Computed values

antiferrodistortive SrTiO$_{3}$, substitutional Mn impurity at the Ti site (Mn$_{Ti}$), charge 0, spin 3/2, about C1 symmetry, nucleus: Mn with 6 O at 1.86 to 1.96 Å, part of the defect and with the most spin; DD-PBE0 on HSE06 geometries (remark: transition-metal guests' couplings missed their lab check; some of the distortion may be the host's own; its structure isn't quite that of the measured centre; the orbital term is left out, and may be large); ⁵⁵Mn isotropic hyperfine coupling constant -125 MHz; A$_{aniso}$(⁵⁵Mn) (A∥ = A$_{iso}$ + 2A_aniso) 0.87 MHz
GaN, substitutional Mn impurity at the Ga site adjacent to a substitutional In impurity at the Ga site (Mn$_{Ga}$–In$_{Ga}$), charge +1, spin 3/2, about C1 symmetry, nucleus: Mn with 4 N at 1.86 to 1.93 Å, part of the defect and with the most spin; DD-PBE0 on HSE06 geometries (remark: transition-metal guests' couplings missed their lab check; the orbital term is left out, and may be large); ⁵⁵Mn isotropic hyperfine coupling constant -85.6 MHz; A$_{aniso}$(⁵⁵Mn) (A∥ = A$_{iso}$ + 2A_aniso) -23.7 MHz
anatase TiO2 (space group I41/amd), Mn on Ti's site, charge -2, spin 5/2, about D2d symmetry, nucleus: Mn with 6 O at 2.05 to 2.19 Å, part of the defect and with the most spin; r²SCAN on HSE06 geometries (remark: transition-metal guests' couplings missed their lab check; the orbital term is left out, and may be large); ⁵⁵Mn isotropic hyperfine coupling constant -130 MHz; A$_{aniso}$(⁵⁵Mn) (A∥ = A$_{iso}$ + 2A_aniso) 1.42 MHz